First-principles data

a-MgSiO3, reaction Si-O + H2 → Si-H + H-O of one molecule with one Si-O bond, for one 1.65 Å Si–O bond chosen for a low-energy transition state, attacked Si bonded to 4 O, leaving O bonded to 1 Si and 2 Mg at 93° and 113° to that bond by PBE0-D3(BJ) on r2SCAN+rVV10 geometries (remark: a learned potential made the glass; the highest of 2 saddles) -> computed zone-center band gap of the transition-state supercell 5.79 eV
silicon-rich hydrogenated amorphous silicon nitride (SiN:H) with 13% H (modelled as Si52N56H16), reaction Si-Si + NH3 → Si-NH2 + H-Si of one molecule with one Si-Si bond, at one 2.34 Å bond picked as typical, with the attacked Si bonded to 3 N and 1 Si, and the leaving Si to 2 N and 2 Si at angles of 98°, 118° and 121° to the bond by PBE0-D3(BJ) on r2SCAN+rVV10 geometries (remark: the glass is a bond-switching model) -> computed electronic gap of the cell at k = 0 before the gas molecule enters 4.08 eV, computed E_g (supercell, Γ, pre-reaction complex) 4.15 eV, computed E_g (supercell, Γ, product state) 4.10 eV